Task: estimate the DFT-LDA result for Pb2ZrTiO6 (space group Amm2) (uniaxial strain ε = +1% along [010]) (remark: doubtful).
Answer: hole effective mass (harmonic mean over directions) 0.573 mₑ